Calculated properties

GaAl5P3As3 (P3m1), +2% biaxial strain in the (0001) plane, other dimensions held by r2SCAN+rVV10 (remark: doubtful) → m_e* 0.17 mₑ